Simulation summary

| Crystal | Case | Theory | Remark | Result |
|---|---|---|---|---|
| Cu(100), with half a layer of Cl in fourfold hollows (c(2×2)) | recoil ejection of Cl from the surface, Cl recoil perpendicular to and away from the surface, outermost site, 4 Cl–Cu surface bonds, cell area 1.01 nm², 0 K | r2SCAN molecular dynamics | not checked against measurements; the fragment may still share charge with the slab where its flight was stopped | residual outward Ek of escaped Cl (est., E_recoil = 3.755 eV) 0.19 eV |
| Cl-terminated Si₀.₅Ge₀.₅(100)-(2×1) (one Cl per dimer atom) | recoil ejection of Cl from the surface, T = 0 K, cell area A = 1.22 nm², outward recoil ⊥ surface, outermost Cl bound to 1 surface Ge | r2SCAN molecular dynamics | not checked against measurements | residual outward Ek of escaped Cl (est., E_recoil = 4.012 eV) 0.10 eV; residual outward Ek of escaped Cl (est., E_recoil = 5.276 eV) 1.51 eV |
| β-Si3N4(0001) with 6.0 NH2 and 6.0 NH per nm², then modified (NH2 replaced by Cl: 0.7 per nm²) | recoil ejection of Cl from the surface, T = 0 K, cell area A = 1.50 nm², outward recoil ⊥ surface, Cl bound to 1 surface Si, height −0.48 Å relative to the topmost atom | r2SCAN molecular dynamics | not checked against measurements; the fragment may still share charge with the slab where its flight was stopped | residual outward Ek of escaped Cl (est., E_recoil = 6.45 eV) 0.26 eV |
| Cl-passivated 2×1 Ge(100) surface with each dimer atom capped by a single Cl | recoil ejection of Cl from the surface, T = 0 K, cell area A = 1.28 nm², outward recoil ⊥ surface, outermost Cl bound to 1 surface Ge | r2SCAN molecular dynamics | not checked against measurements | residual outward Ek of escaped Cl (est., E_recoil = 4.043 eV) 0.09 eV; residual outward Ek of escaped Cl (est., E_recoil = 5.227 eV) 1.45 eV |
| hydroxylated monoclinic HfO2(-111), with 2.3 terminal OH and 2.3 bridging OH per nm², then modified (OH replaced by Cl: 0.8 per nm²) | recoil ejection of Cl from the surface, Cl recoil perpendicular to and away from the surface, outermost site, 3 Cl–Hf surface bonds, cell area 1.31 nm², 0 K | r2SCAN molecular dynamics | not checked against measurements | residual outward Ek of escaped Cl (est., E_recoil = 6.601 eV) 0.49 eV; residual outward Ek of escaped Cl (est., E_recoil = 8.008 eV) 1.86 eV |
| α-cristobalite SiO2(101) with 4.9 single silanols per nm², then modified (added HCl: 1.2 per nm²) | recoil ejection of Cl from the surface, kick along the outward normal to the Cl atom, which has no covalent bonds to the surface and is outermost, 1.63 nm² cell at 0 K | r2SCAN molecular dynamics | not checked against measurements | residual outward Ek of escaped Cl (est., E_recoil = 6.161 eV) 0.05 eV; residual outward Ek of escaped Cl (est., E_recoil = 6.5 eV) 0.39 eV; residual outward Ek of escaped Cl (est., E_recoil = 8.202 eV) 2.11 eV |
| Si(100)-(2×1), with one OH and one H on each dimer, and every OH on the same side of the row, then modified (OH replaced by Cl: 0.8 per nm²) | recoil ejection of Cl from the surface, kick along the outward normal to the Cl atom, which has 1 Cl-Si bond to the surface and lies 0.14 Å below the highest atom, 1.18 nm² cell at 0 K | r2SCAN molecular dynamics | not checked against measurements | residual outward Ek of escaped Cl (est., E_recoil = 4.953 eV) 0.19 eV; residual outward Ek of escaped Cl (est., E_recoil = 6.121 eV) 1.52 eV |
| initially clean TiN(100) surface with Cl added to a coverage of 8.4 × 10¹⁴ cm⁻² | recoil ejection of Cl from the surface, T = 0 K, cell area A = 0.71 nm², outward recoil ⊥ surface, outermost Cl bound to 1 surface Ti | r2SCAN molecular dynamics | not checked against measurements | residual outward Ek of escaped Cl (est., E_recoil = 3.678 eV) 0.04 eV; residual outward Ek of escaped Cl (est., E_recoil = 3.88 eV) 0.25 eV; residual outward Ek of escaped Cl (est., E_recoil = 5.308 eV) 1.62 eV |